r2SCAN+rVV10 run on clean W(110) surface, reaction butanal → C4H7O* + H* (by C-H scission), 1.13 nm² of surface per supercell finished: Bader charge of the reacting W atom at the transition state = 0.34 e, Bader charge of the reacting C atom at the transition state = -0.14 e, Bader charge of the reacting H atom at the transition state = -0.21 e